Simulation summary

## SiF2I2 + HI → SiFI3 + HF (gas-phase protonolysis)
ωB97X-D3(BJ) results
length of the reacting Si–F bond in the first reactant: 1.58 Å
Mayer bond order of the first reactant's reacting silicon–fluorine bond: 1.19
Hirshfeld stockholder charge of the first reactant's silicon atom: 0.39 e
internuclear distance of the reacting H–I bond in the second reactant: 1.61 Å
Mayer's bond order for the reacting hydrogen-iodine bond in the second-listed reactant: 0.99

## transition state for the gas-phase protolysis reaction SiF4 + HBr → SiBrF3 + HF, on the singlet potential energy surface
ωB97X-D3(BJ) results
interatomic distance R(Si-F) of the cleaving bond: 1.81 Å
Mayer bond order (MBO) of the Si–F bond being broken: 0.69
interatomic distance R(H-Br) of the cleaving bond: 1.69 Å
Mayer bond order (MBO) of the H–Br bond being broken: 0.49
length of the developing silicon–bromine bond: 2.50 Å
Mayer bond order of the forming Si-Br bond: 0.71